First-principles data

an anatase TiO2 supercell of 16 formula units with 1 Bi substituting for Ti and 1 F for O (fully optimized lattice, most stable atomic arrangement found) was studied in DFT (LDA) (remark: the same calculation in r2SCAN+rVV10 missed its lab check; the rutile cell can't hold a distortion that may lower it; these methods wrongly put other TiO2 phases below rutile), where its E − E_rutile equals -31.6 meV per formula unit.
lanthanum- and antimony-doped TiO2 anatase (1 La and 1 Sb in place of titanium in 16 formula units) (fully optimized lattice, most stable atomic arrangement found) was studied in HSE06 on r2SCAN+rVV10 geometries (remark: the same calculation in r2SCAN+rVV10 missed its lab check; the rutile cell is partly reconstructed; the rutile cell can't hold a distortion that may lower it; these methods wrongly put other TiO2 phases below rutile), where its E − E_rutile equals -72.5 meV per formula unit.
α-PbO2-type TiO2 with 1 Ga for Ti and 1 P for Ti in 16 formula units (lowest arrangement found, stress-free) was studied in DFT-PBEsol (remark: the same calculation in r2SCAN+rVV10 missed its lab check; the rutile cell can't hold a distortion that may lower it; these methods wrongly put other TiO2 phases below rutile; the α-PbO2-type cell's phonons weren't tested), where its E − E_rutile equals -15.3 meV per formula unit.